| Crystal | Symmetry | Case | Theory | Result |
|---|---|---|---|---|
| magnesium niobium oxide (Mg2NbO3) | P-3m1, no. 164 | - | PBEsol+DMFT | largest paramagnetic-state d-shell local moment at long times 0.110 μ_B; largest instantaneous d-electron local moment 1.533 μ_B; ratio of the quasiparticle effective mass to the band mass 1.152 |
| Hf-Nb-Rh compound Hf3NbRh12 | Im-3m, no. 229 | - | PBEsol+DMFT | largest paramagnetic-state d-shell local moment at long times 0.065 μ_B; largest instantaneous d-electron local moment 1.706 μ_B; ratio of the quasiparticle effective mass to the band mass 1.124 |
| V2Se3Te | R3m | - | PBEsol+DMFT | largest paramagnetic-state d-shell local moment at long times 0.746 μ_B; largest instantaneous d-electron local moment 1.962 μ_B; ratio of the quasiparticle effective mass to the band mass 1.750 |
| barium manganese arsenide (BaMnAs) | P4/nmm, no. 129 | - | PBEsol+DMFT | largest paramagnetic-state d-shell local moment at long times 2.554 μ_B; largest instantaneous d-electron local moment 2.987 μ_B |
| RuWO5 | Amm2 | +1.5% biaxial strain in the (100) plane, other dimensions held | PBEsol+DMFT | largest paramagnetic-state d-shell local moment at long times 0.173 μ_B; largest instantaneous d-electron local moment 1.550 μ_B; ratio of the quasiparticle effective mass to the band mass 1.192 |
| YFeO3 | R-3c | - | PBEsol+DMFT | largest paramagnetic-state d-shell local moment at long times 4.638 μ_B; largest instantaneous d-electron local moment 4.670 μ_B |
| RuAuF6 | R-3m | - | PBEsol+DMFT | largest paramagnetic-state d-shell local moment at long times 2.699 μ_B; largest instantaneous d-electron local moment 2.899 μ_B |
| cobalt nitride (Co2N) | P42/mnm, no. 136 | - | PBEsol+DMFT | largest paramagnetic-state d-shell local moment at long times 0.303 μ_B; largest instantaneous d-electron local moment 1.558 μ_B; ratio of the quasiparticle effective mass to the band mass 1.671 |
| cobalt germanide (Co7Ge) | Fm-3m, no. 225 | - | PBEsol+DMFT | largest paramagnetic-state d-shell local moment at long times 0.839 μ_B; largest instantaneous d-electron local moment 1.657 μ_B; ratio of the quasiparticle effective mass to the band mass 2.135 |
| Fe2CrCSn | P4/mmm, no. 123 | (001)-plane biaxial strain: +2%, cell clamped out of plane | PBEsol+DMFT | largest paramagnetic-state d-shell local moment at long times 1.112 μ_B; largest instantaneous d-electron local moment 2.156 μ_B; ratio of the quasiparticle effective mass to the band mass 2.685 |
| MnCo2Pb | Fm-3m | +1.5% uniaxial strain along [001] | PBEsol+DMFT | largest paramagnetic-state d-shell local moment at long times 3.589 μ_B; largest instantaneous d-electron local moment 3.731 μ_B |
| Fe-Co-Al compound Fe3CoAl4 | P4/mmm, no. 123 | P = 8 GPa | PBEsol+DMFT | largest paramagnetic-state d-shell local moment at long times 0.525 μ_B; largest instantaneous d-electron local moment 1.682 μ_B; ratio of the quasiparticle effective mass to the band mass 1.630 |
| VW3S4Te4 | Pm | - | PBEsol+DMFT | largest paramagnetic-state d-shell local moment at long times 0.419 μ_B; largest instantaneous d-electron local moment 1.885 μ_B; ratio of the quasiparticle effective mass to the band mass 1.221 |
| Fe-Pt compound Fe5Pt3 | I-4m2, no. 119 | P = 6 GPa | PBEsol+DMFT | largest paramagnetic-state d-shell local moment at long times 2.297 μ_B; largest instantaneous d-electron local moment 2.636 μ_B |
| D022 NbPd3 | - | (110)-plane biaxial strain: +3%, cell clamped out of plane | PBEsol+DMFT | largest paramagnetic-state d-shell local moment at long times 0.207 μ_B; largest instantaneous d-electron local moment 1.792 μ_B; ratio of the quasiparticle effective mass to the band mass 1.168 |
| Ta-Fe-Ga compound TaFeGa5 | P4/mmm, no. 123 | biaxially strained by -2.25% in the (001) plane | PBEsol+DMFT | largest paramagnetic-state d-shell local moment at long times 0.166 μ_B; largest instantaneous d-electron local moment 1.651 μ_B; ratio of the quasiparticle effective mass to the band mass 1.143 |